First-principles data

When the initial uptake of tris(cyclopentadienyl)lanthanum with no inhibitor on uncovered TiN(100) vs. amorphous Si$_{3}$N$_{4}$ functionalized with NH$_{2}$ at 4.3/nm² and NH at 4.3/nm² (precursor at 10 Pa) is calculated with transition-state theory on optB88-vdW//r²SCAN+rVV10 (no better than guessing on published processes) (remark: r2SCAN+rVV10 missed its lab check on sticking probabilities; first steps on ideal surfaces, not a film's selectivity; one patch of a glass that a learned potential made; the limits are for a further step that takes 1 s or no time; the slab has a lower form; this approach missed its lab check on selectivity; uptake on TiN(100) may be too high), the lower limit of log10 of the uptake rate on TiN(100) over that on Si3N4 (150 °C) is -2.8, the lower limit of log10 of the uptake rate on TiN(100) over that on Si3N4 (250 °C) is -3.2, the lower limit of log10 of the uptake rate on TiN(100) over that on Si3N4 (350 °C) is -3.4, the upper limit of log10 of the uptake rate on TiN(100) over that on Si3N4 (150 °C) is 0.0, the upper limit of log10 of the uptake rate on TiN(100) over that on Si3N4 (250 °C) is 0.0 and the upper limit of log10 of the uptake rate on TiN(100) over that on Si3N4 (350 °C) is 0.0.